Calculated properties

| Compound | Method | Remark | Supersaturation Δμ [eV] |
|---|---|---|---|
| ZnSe with 7% ZnS, doped with 10^16.35 cm⁻³ N, grown at 1000 °C with anion share 0.18 | HSE (33% exact exchange) defect and phase energies in mass action | - | -0.227 |
| Cu$_{2}$O doped with nitrogen (10^20.7 atoms/cm³) and silver (10^17.4 atoms/cm³) and grown in 10^−0.5 bar of hydrogen at 1100 °C and anion share 0.6 | VASP (PBEsol with hybrid band edges) | hydrogen from H2 or its compound with the anion, whichever gives it the lower chemical potential | 1.12 |